When the reaction Ru(tmm)(CO)3 → Ru(tmm)(CO)2* + CO (Ru(tmm)(CO)3 = tricarbonyl(trimethylenemethane)ruthenium) on clean amorphous HfO<sub>2</sub> (1.19 nm² supercell) is calculated with rev-vdW-DF2//r²SCAN+rVV10 (remark: r2SCAN+rVV10 missed its lab check on barriers; one patch of a glass that a learned potential made; the adsorbed molecule has a nearly broken bond), the activation barrier from the adsorbed state is 1.26 eV.

When the reaction C2H5* → C2H4 + H* at a full inhibitor layer of iodoethane (bound by EtI → C2H5* + I*; 1.7 per nm²) on bare TiN(100) (1.78 nm² cell) is calculated with RPBE//r²SCAN+rVV10 (remark: r2SCAN+rVV10 missed its lab check on layers' densities and losses), the barrier height is 1.31 eV, the reaction energy to the adsorbed products is 1.02 eV, the reaction energy including product desorption is 1.01 eV and the product desorption energy is -0.01 eV.